DFT results

r2SCAN+rVV10 run on Pb2BiInS5 (Cmc21) finished: ΔH_f = -0.63 eV/atom
r2SCAN+U run on triclinic ZnCo(HPO3)2·5H2O (P-1) finished: ΔH_f = -1.39 eV/atom
r²SCAN run on Rb2BaIrO5 (Immm) finished: m*_h,b = 2.2 m_e, hole effective mass along the a axis = 5.3 m_e
r2SCAN+rVV10 run on K2BeTe2 (Ibam) finished: potassium 3p occupation number per atom = 6.0, potassium 3p band centre (filled states only, valence band top at zero) = -13.70 eV, tellurium 5s occupation number per atom = 1.6, tellurium 5s band centre (filled states only, valence band top at zero) = -9.92 eV, tellurium 5p occupation number per atom = 4.8, tellurium 5p band centre (filled states only, valence band top at zero) = -1.35 eV
r²SCAN run on rhombohedral rubidium hexafluoroantimonate (R-3) finished: nearest-neighbour Sb–F distance = 1.90 Å, nearest-neighbour Rb–F distance = 2.95 Å
r2SCAN+rVV10 run on BaCu (R-3m) finished: EFG V_zz (Ba) = -3.16 ×10²¹ V/m², Ba-site field-gradient asymmetry parameter = 0.00, modulus of the barium nuclear quadrupole coupling e²Qq/h = 18.0 MHz, highest Ba NQR frequency = 9.00 MHz, EFG V_zz (Cu) = 5.39 ×10²¹ V/m², Cu-site field-gradient asymmetry parameter = 0.00
r2SCAN+U run on rhombohedral Ba2Ta3WO12 (R-3m) finished: oxygen 2p occupation number per atom = 5.0, oxygen 2p band centre (filled states only, valence band top at zero) = -4.13 eV
r2SCAN+rVV10 run on monoclinic ordered Sr3As0.5P1.5 (P21/c) finished: electron effective mass in a direction tilted 9 degrees from the c axis = 0.21 m_e, electron effective mass along b = 0.26 m_e, effective mass of electrons at an angle of 9° to the normal of the (100) plane = 0.27 m_e
r2SCAN + SOC run on ZrFeIrAl (F-43m) finished: valence-band spin-orbit splitting Δ_SO = 0.15 eV, spin-orbit-induced spin splitting in the valence band = 15 meV, conduction-band spin splitting Δ_c = 0.00 meV
r2SCAN+rVV10 shifted to the HSE06 gap run on orthorhombic Cs2VAs2 (Ibam) finished: static refractive index n(0) = 3.30, high-frequency dielectric constant = 10.9, refractive index at 589 nm = 2.94, birefringence in the long-wavelength limit = 2.273, Δn(589 nm) = 0.963, photon energy at which the direct absorption coefficient reaches 1 μm⁻¹ = 0.76 eV
r²SCAN run on Ca2Cu4GeSb3 (P-4m2) finished: L* value = 69, a* value = 2, CIELAB yellow-blue coordinate b* = -6, CIELAB chroma C* = 6
r²SCAN run on tetragonal Mg4Ni3Sn8 (P-4m2) finished: nickel 3d density of states at the Fermi energy per eV per nickel atom = 0.54, tin 5s density of states at the Fermi energy per eV per tin atom = 0.075, tin 5p density of states at the Fermi energy per eV per tin atom = 0.51